Al11Co13 in P4/mmm, #123 was studied in r2SCAN, where its computed band gap equals 0.00 eV.
The (100) face of Cl4Cs2I2Pd in I4/mmm, #139 was studied in r2SCAN+rVV10, where its surface energy equals 0.24 J/m².
Within HSE06, Tl3Al5As8 in P-4 is found to have a computed band gap of 1.20 eV.
Fe6LaPt2Sb24Tl in R-3, #148 was studied in r2SCAN, where its net magnetic moment equals 0.00 μB per atom.
Within r2SCAN, AlCdLi2 in F-43m, #216 is found to have a shear modulus of 32 GPa and a Young's modulus of 77 GPa.
Within r2SCAN+rVV10, Cu3In6SnTe13Tl in R3, #146 is found to have a volume of 33.4 Å³ per atom.
AsFePd in P2_1/m, #11 was studied in r2SCAN, where its volume equals 14.6 Å³ per atom.
AgTe in Pbca, #61 (temperature: 600, bands: hse06, carriers: electrons, doping: 19) was studied in perturbation theory (r2SCAN), where its electronic permittivity, as AMSET was given it equals 12.4.
Bi2La in C2/m, #12 was studied in r2SCAN+rVV10, where its density equals 9.62 g/cm³, its energy above competing phases equals -17 meV/atom, its cohesive energy equals 4.00 eV/atom and its states at Fermi level equals 0.39 per eV per atom.
Within PBEsol, the (12-32) face of GaLa3O6 in R-3, #148 (remark: perhaps lowered by a distortion) is found to have a surface energy of 0.81 J/m².
Within r2SCAN, the (100) face of SZn in P4_2/mnm, #136 is found to have an ionization potential of 6.34 eV. As measured, SZn (phase not stated) has an ionisation energy of 7.5 eV (photothreshold).
SrIn2As2 in P63/mmc was studied in r2SCAN+rVV10, where its net magnetic moment equals 0.00 μB per atom.
Within r2SCAN's bands fitted to HSE06's (with spin-orbit coupling), AsCd4Sb3 in P2_1, #4 (temperature: 600, bands: hse06, carriers: holes, doping: 19) is found to have a band gap of the bands used, in HSE06 with spin-orbit coupling of 0.35 eV.
The (121) face of O3PdSr in Pnma, #62 was studied in r2SCAN+rVV10, where its surface energy equals 1.53 J/m².
GeMgO4Zn in Imma, #74 was studied in HSE06, where its assured density-of-states mass of the electrons in HSE06 equals 0.30 mₑ and its least vertical distance from the electrons' band to the next, near its edge, in HSE06, up to 5 eV equals 1.78 eV.
Ga4OSe4 in Amm2 was studied in r2SCAN with the gap of HSE06, with independent particles, where its film's extinction coefficient k at 248 nm equals 1.67 and its film's refractive index n at 248 nm equals 3.29.
Within HSE06, LaNaO6SrZn3 in Pna2_1, #33 is found to have a computed band gap of 3.71 eV.
Within r2SCAN, Ba3AuSn33 in R3m is found to have a Young's modulus of 38 GPa.
Al2Au3CuGa2Te8 in P-4, #81 was studied in HSE06, where its computed band gap equals 0.93 eV.
Within r2SCAN, CuMg4Pt in I422, #97 is found to have a bulk modulus of 73 GPa.
Hf3Zr4GeO16 in P-42m was studied in MPB, on r2SCAN with the gap of HSE06, where its shortest wavelength at which a waveguide's dispersion is anomalous equals 506 nm.
AlBCs2O8Ti2 in Pna2_1, #33 was studied in G0W0 with spin-orbit coupling, where its computed band gap equals 6.91 eV.
Y2CS in C2/m was studied in HSE06, where its density equals 4.55 g/cm³ and its energy above competing phases equals 259 meV/atom.
Within r2SCAN, CdMg2Sb6Sr3Zn3 in P31m, #157 is found to have a formation energy of -0.71 eV per atom.